Simulation summary

Within rev-vdW-DF2, the band of the Si-O stretch of OH bonded to Si (mixed with the bend of OH bonded to Si; motion of the slab's own bonds; 4 modes per cell) at the reacting site before the step O-H* + Hf(MeCp)2Me(OMe) → O-Hf(MeCp)2(OMe)* + CH4 on α-cristobalite SiO2(101) with 4.9 single silanols per nm² (1.6 nm² cell) (remark: not checked against measurements) is found to have an out-of-plane IR intensity per cell of 320 km/mol.